Computed values

| crystal | theory | shortest interfacial Al–Ta bond, adsorbate Al to surface Ta [Å] | shortest bond from adsorbate Al to surface Al [Å] | shortest interfacial Cl–Al bond, adsorbate Cl to surface Al [Å] | Al-C bond length of the adsorbed species [Å] | length of the C–C bond in the adsorbed state [Å] | longest intra-adsorbate Al-Cl bond length [Å] |
|---|---|---|---|---|---|---|---|
| adsorbed Al(CH3CH(CH2)CH3)Cl2 on the Al-terminated (110) facet of Al3Ta | rev-vdW-DF2 | 2.81 | 2.99 | 2.35 | 1.99 | 1.53 | 2.40 |